Calculated properties

Formula; Symmetry; Theory; Average electron effective mass [m_0]
monoclinic EuCdB5O10; P21/c; DFT-r2SCAN; 28.00
C22H28N2O2S2; C2; r2SCAN+rVV10; 1.90